Computed values

At the ωB97M-V/C-PCM//B3LYP-D4 level, the oxidation of the Si–Si bond in the silicon cluster model Si(SiH3)F2-SiH3 by HO2⁻ in aqueous solution (multistep oxidation in 1 M etchant with 3 extra explicit solvent waters) (remark: this method missed its lab check) shows a Gibbs energy of the reactant complex relative to the separated reactants (25 °C) of 13.9 kJ/mol, a Gibbs energy of the first intermediate relative to the separated reactants (adduct, 25 °C) of 1.7 kJ/mol, a Gibbs energy of the second transition state relative to the separated reactants (Si-O forms and Si-O breaks, 25 °C) of 2.3 kJ/mol, a Gibbs energy of the second intermediate relative to the separated reactants (with the bond whole, 25 °C) of -5.8 kJ/mol, a Gibbs energy of the third transition state relative to the separated reactants (Si-O forms and Si-O breaks, 25 °C) of 9.4 kJ/mol and a Gibbs energy of the third intermediate relative to the separated reactants (adduct, 25 °C) of -57.1 kJ/mol.
According to PBE0-D3(BJ)/SMD//B3LYP-D4, the aqueous cleavage of the Si-O bond of Si(OSiH3)(OH)2-OSiH3 (a cluster model of SiO2) by F⁻ (3 further explicit waters, etchant at 1 mol/L, associative path) (remark: this method missed its lab check) has a Gibbs energy of the reactant complex relative to the separated reactants (25 °C) of 14.5 kJ/mol, a Gibbs energy of the first transition state relative to the separated reactants (Si-F forms, 25 °C) of 43.5 kJ/mol, a Gibbs energy of the intermediate relative to the separated reactants (adduct, 25 °C) of 32.8 kJ/mol, a Gibbs energy of the second transition state relative to the separated reactants (Si-O breaks, 25 °C) of 67.0 kJ/mol and a Gibbs energy of the product complex relative to the separated reactants (25 °C) of 30.3 kJ/mol.
At the ωB97M-V/SMD//B3LYP-D4 level, the SiH(GeH3)(SiH3)-GeH3 + HO2⁻ reaction in aqueous solution (Si–Ge bond oxidation, SiGe cluster model) (multistep oxidation in 1 M etchant with 3 extra explicit solvent waters) (remark: this method missed its lab check) shows a Gibbs energy of the reactant complex relative to the separated reactants (25 °C) of 17.1 kJ/mol, a Gibbs energy of the first transition state relative to the separated reactants (Si-O forms, 25 °C) of 35.2 kJ/mol, a Gibbs energy of the intermediate relative to the separated reactants (adduct, 25 °C) of 16.4 kJ/mol, a Gibbs energy of the second transition state relative to the separated reactants (Ge-O forms, Si-Ge breaks and O-O breaks, 25 °C) of 52.7 kJ/mol and a Gibbs energy of the product complex relative to the separated reactants (25 °C) of -404.7 kJ/mol.
According to LC-ωPBE-D3(BJ)/SMD//B3LYP-D4, the aqueous cleavage of the In-O bond of In(OH)2(H2O)-OSn(OH)3 (a cluster model of an oxide of In, Ga, Zn or Sn, such as IGZO or ITO) by F⁻ (microsolvated by 3 extra waters, 1 mol/L etchant, metal binds the entering ligand first) (remark: this method missed its lab check; includes the metal's uptake of water; the metal may hold too few waters; forms with a further bridge, which can be much lower, were left out) has a Gibbs energy of the reactant complex relative to the separated reactants (25 °C) of -74.3 kJ/mol, a Gibbs energy of the first transition state relative to the separated reactants (In-F forms, 25 °C) of -49.9 kJ/mol, a Gibbs energy of the intermediate relative to the separated reactants (with the bond whole and a new group other than water on the metal, 25 °C) of -86.7 kJ/mol, a Gibbs energy of the second transition state relative to the separated reactants (In-O breaks, 25 °C) of -54.1 kJ/mol and a Gibbs energy of the product complex relative to the separated reactants (25 °C) of -68.6 kJ/mol.
At the ωB97M-V/C-PCM//B3LYP-D4 level, the aqueous cleavage of the Si-N bond of Si(OH)-NH at a corner of the cage Si4(NH)6, whose other corners bear H (a cluster model of silicon nitride) by water (helped by H3PO4) (3 further explicit waters, etchant at 1 mol/L, associative path) (remark: this method missed its lab check) shows a Gibbs energy of the reactant complex relative to the separated reactants (25 °C) of -4.5 kJ/mol, a Gibbs energy of the first transition state relative to the separated reactants (Si-O forms, 25 °C) of 25.7 kJ/mol, a Gibbs energy of the first intermediate relative to the separated reactants (adduct, 25 °C) of -26.1 kJ/mol, a Gibbs energy of the second transition state relative to the separated reactants (H transfer, 25 °C) of -1.8 kJ/mol, a Gibbs energy of the second intermediate relative to the separated reactants (adduct, 25 °C) of -34.9 kJ/mol and a Gibbs energy of the third transition state relative to the separated reactants (Si-O forms, 25 °C) of 17.7 kJ/mol.
According to PBE0-D3(BJ)/SMD//B3LYP-D4, the rupture of the Si–F bond in Si(OH)F2-F by hydrolysis in aqueous medium with HF as promoter (1 M etchant, 3 more waters treated explicitly, associative channel) (remark: this method missed its lab check) has a Gibbs energy of the reactant complex relative to the separated reactants (25 °C) of 22.5 kJ/mol, a Gibbs energy of the first intermediate relative to the separated reactants (adduct, 25 °C) of 13.5 kJ/mol, a Gibbs energy of the second intermediate relative to the separated reactants (adduct, 25 °C) of 11.8 kJ/mol, a Gibbs energy of the third transition state relative to the separated reactants (Si-F breaks and 3 H transfers, 25 °C) of 43.2 kJ/mol and a Gibbs energy of the product complex relative to the separated reactants (25 °C) of 15.1 kJ/mol.
At the LC-ωPBE-D3(BJ)/SMD//B3LYP-D4 level, the reaction of the silicon oxynitride model cluster Si(OSiH3)2(NH2)-OSiH3 with H3PO4 in water to break the Si–O bond (1 M etchant, 3 more waters treated explicitly, associative channel) (remark: this method missed its lab check) shows a Gibbs energy of the reactant complex relative to the separated reactants (25 °C) of 8.0 kJ/mol, a Gibbs energy of the first transition state relative to the separated reactants (Si-O forms and H transfer, 25 °C) of 37.9 kJ/mol, a Gibbs energy of the first intermediate relative to the separated reactants (adduct, 25 °C) of -24.1 kJ/mol, a Gibbs energy of the second transition state relative to the separated reactants (Si-O forms, 25 °C) of 23.1 kJ/mol, a Gibbs energy of the second intermediate relative to the separated reactants (adduct, 25 °C) of -2.8 kJ/mol and a Gibbs energy of the third transition state relative to the separated reactants (3 H transfers, 25 °C) of 15.2 kJ/mol.
According to ωB97M-V/C-PCM//B3LYP-D4, Ga–O bond cleavage in GaF2(H2O)-OGa(OH)2(H2O) (a cluster model of Ga2O3) by HCl in aqueous solution (with 3 extra waters treated explicitly, 1 mol L⁻¹ preassembled etchant, metal first coordinates the incoming group) (remark: this method missed its lab check; includes the metal's uptake of water; the metal may hold too few waters; forms with a further bridge, which can be much lower, were left out) has a Gibbs energy of the reactant complex relative to the separated reactants (25 °C) of -52.3 kJ/mol, a Gibbs energy of the first transition state relative to the separated reactants (Ga-Cl forms, 25 °C) of -1.5 kJ/mol, a Gibbs energy of the intermediate relative to the separated reactants (with the bond whole and a new group other than water on the metal, 25 °C) of -51.7 kJ/mol, a Gibbs energy of the second transition state relative to the separated reactants (Ga-O breaks, 25 °C) of -35.5 kJ/mol and a Gibbs energy of the product complex relative to the separated reactants (25 °C) of -34.1 kJ/mol.
At the ωB97M-V/C-PCM//B3LYP-D4 level, Si–Ge bond cleavage in Si(GeH3)(OH)2-GeH3 (a cluster model of SiGe) by H3PO4 in aqueous solution (1 M etchant, 3 more waters treated explicitly, associative channel) (remark: this method missed its lab check) shows a Gibbs energy of the reactant complex relative to the separated reactants (25 °C) of 11.9 kJ/mol, a Gibbs energy of the first transition state relative to the separated reactants (Si-O forms, 25 °C) of 73.6 kJ/mol, a Gibbs energy of the first intermediate relative to the separated reactants (adduct, 25 °C) of 65.8 kJ/mol, a Gibbs energy of the second transition state relative to the separated reactants (Si-Ge breaks, 25 °C) of 76.4 kJ/mol, a Gibbs energy of the second intermediate relative to the separated reactants (with the bond broken and a new group on the center, 25 °C) of 69.0 kJ/mol and a Gibbs energy of the product complex relative to the separated reactants (25 °C) of -79.3 kJ/mol.
At the LC-ωPBE-D3(BJ)/SMD//B3LYP-D4 level, the reaction of the OH⁻ anion with Si(NH2)3–NHBH2 (model compound for SiBN) that cleaves the Si–N linkage in water (1 M etchant, 3 more waters treated explicitly, associative channel) (remark: this method missed its lab check) shows a Gibbs energy of the reactant complex relative to the separated reactants (25 °C) of 32.0 kJ/mol, a Gibbs energy of the first transition state relative to the separated reactants (Si-O forms and H transfer, 25 °C) of 74.0 kJ/mol, a Gibbs energy of the intermediate relative to the separated reactants (adduct, 25 °C) of 36.8 kJ/mol, a Gibbs energy of the second transition state relative to the separated reactants (Si-N breaks and H transfer, 25 °C) of 78.2 kJ/mol and a Gibbs energy of the product complex relative to the separated reactants (25 °C) of -32.0 kJ/mol.
According to PBE0-D3(BJ)/SMD//B3LYP-D4, Ti-N scission by H3PO4 at an oxidized Ti nitride surface (aqueous, cluster model Ti(OH)3-NH2) (microsolvated by 3 extra waters, 1 mol/L etchant, metal binds the entering ligand first) (remark: this method missed its lab check; includes the metal's uptake of water; the metal may hold too few waters) has a Gibbs energy of the reactant complex relative to the separated reactants (25 °C) of -22.8 kJ/mol, a Gibbs energy of the first transition state relative to the separated reactants (Ti-O forms, 25 °C) of -15.7 kJ/mol, a Gibbs energy of the first intermediate relative to the separated reactants (with the bond whole and a new group other than water on the metal, 25 °C) of -54.0 kJ/mol, a Gibbs energy of the second transition state relative to the separated reactants (Ti-O forms, 25 °C) of -23.1 kJ/mol, a Gibbs energy of the second intermediate relative to the separated reactants (with the bond whole and a new group other than water on the metal, 25 °C) of -49.7 kJ/mol and a Gibbs energy of the third transition state relative to the separated reactants (Ti-N breaks and H transfer, 25 °C) of -11.1 kJ/mol.
At the r2SCAN-D4/SMD//B3LYP-D4 level, water-induced Si–N bond scission in aqueous Si(CH3)3-NHSiH3 (a molecular model of SiCN) (adduct-free direct route in pure H₂O, 3 explicit waters in addition to the reactants) (remark: this method missed its lab check) shows a Gibbs energy of the reactant complex relative to the separated reactants (25 °C) of 16.2 kJ/mol, a Gibbs energy of the transition state relative to the separated reactants (Si-O forms, Si-N breaks and H transfer, 25 °C) of 115.9 kJ/mol and a Gibbs energy of the product complex relative to the separated reactants (25 °C) of -17.2 kJ/mol.
At the ωB97M-V/C-PCM//B3LYP-D4 level, the aqueous cleavage of the Si-N bond of Si(NH2)3-N(SiH3)2 (a cluster model of silicon nitride) by water (helped by H2PO4⁻) (3 further explicit waters, etchant at 1 mol/L, associative path) (remark: this method missed its lab check) shows a Gibbs energy of the reactant complex relative to the separated reactants (25 °C) of 34.8 kJ/mol, a Gibbs energy of the first transition state relative to the separated reactants (Si-O forms, 25 °C) of 76.6 kJ/mol, a Gibbs energy of the first intermediate relative to the separated reactants (adduct, 25 °C) of 37.8 kJ/mol, a Gibbs energy of the second intermediate relative to the separated reactants (adduct, 25 °C) of 13.3 kJ/mol, a Gibbs energy of the third transition state relative to the separated reactants (H transfer, 25 °C) of 43.4 kJ/mol and a Gibbs energy of the third intermediate relative to the separated reactants (adduct, 25 °C) of 38.9 kJ/mol.
According to ωB97M-V/SMD//B3LYP-D4, Si–C bond cleavage by aqueous HF2⁻ in the low-k organosilicate cluster model SiF3-CH3 (1 M etchant, 2 more waters treated explicitly, associative channel) (remark: this method missed its lab check) has a Gibbs energy of the reactant complex relative to the separated reactants (25 °C) of 26.6 kJ/mol, a Gibbs energy of the first transition state relative to the separated reactants (Si-F forms and H transfer, 25 °C) of 30.7 kJ/mol, a Gibbs energy of the first intermediate relative to the separated reactants (adduct, 25 °C) of 6.3 kJ/mol, a Gibbs energy of the second intermediate relative to the separated reactants (adduct, 25 °C) of 38.7 kJ/mol, a Gibbs energy of the third transition state relative to the separated reactants (Si-C breaks and H transfer, 25 °C) of 115.2 kJ/mol and a Gibbs energy of the product complex relative to the separated reactants (25 °C) of -122.0 kJ/mol.
At the ωB97M-V/SMD//B3LYP-D4 level, the wet-chemical oxidation of the Si-H bond in a Si(SiH3)(SnH3)(OH)-H cluster representing SiGeSn by aqueous HO2⁻ (multistep oxidation in 1 M etchant with 3 extra explicit solvent waters) (remark: this method missed its lab check) shows a Gibbs energy of the reactant complex relative to the separated reactants (25 °C) of -8.2 kJ/mol, a Gibbs energy of the first transition state relative to the separated reactants (Si-O forms, 25 °C) of 19.8 kJ/mol, a Gibbs energy of the intermediate relative to the separated reactants (adduct, 25 °C) of -0.1 kJ/mol and a Gibbs energy of the product complex relative to the separated reactants (25 °C) of -449.4 kJ/mol.
According to r2SCAN-D4/SMD//B3LYP-D4, the aqueous cleavage of the Ge-Si bond of Ge(OSiH3)(SiH3)2-SiH3 (a cluster model of SiGe under its native oxide) by HF (3 further explicit waters, etchant at 1 mol/L, direct path with no adduct) (remark: this method missed its lab check) has a Gibbs energy of the reactant complex relative to the separated reactants (25 °C) of 30.0 kJ/mol, a Gibbs energy of the transition state relative to the separated reactants (Ge-F forms, Ge-Si breaks and 3 H transfers, 25 °C) of 150.5 kJ/mol and a Gibbs energy of the product complex relative to the separated reactants (25 °C) of 9.8 kJ/mol.